Simulation summary

## pristine Ru(0001), reaction [C2H5O]* + Ru(tmm)(CO)3 → [C2H5O]Ru(tmm)(CO)2* + CO (Ru(tmm)(CO)3 = tricarbonyl(trimethylenemethane)ruthenium) at a full inhibitor layer of ethanol (bound by EtOH → C2H5O* + ½ H2; 5.7 per nm²), less one molecule per cell,, slab cell with a surface area of 1.57 nm²
r2SCAN+rVV10 results
remark: not checked against measurements
E(adsorbed products) − E(separated reactants): -1.33 eV
energy of the separated products relative to the separated reactants: -0.70 eV